Simulation summary

When the (11-20) surface of wurtzite SiGe in P63mc (3.9 Å film, hydrogen-capped) is calculated with DFT (PBEsol), the electron affinity is 2.61 eV. When a sheet of In3GaS4 in Cm (1 layer) is calculated with rev-vdW-DF2 (remark: doubtful), the electron affinity is 4.82 eV. We ran PBE+D3(BJ) on the (110) surface of AlN in F-43m (13.8 Å film) and found that its electron affinity is 2.78 eV. When AlN (P63mc) is measured, the electron affinity is 1.9 eV. We ran PBE+D3 on a sheet of As2Sb2SeTe5 in Pm (2 layers) (remark: doubtful) and found that its electron affinity is 4.07 eV. We ran DFT-LDA on a sheet of Sn3GeTeS3Se4 and found that its electron affinity is 5.69 eV. We ran PBEsol+D3(BJ) on a sheet of Sn2S3Se in Cm (2L) (remark: doubtful) and found that its electron affinity is 5.21 eV. We ran DFT (PBEsol) on the (11-20) surface of MgHgZn2S4 in P3m1 (9.8 Å film) and found that its electron affinity is 4.16 eV. When the (001) surface of Li2HOI in Pnma (6.6 Å film) is calculated with r2SCAN meta-GGA, the electron affinity is 1.72 eV.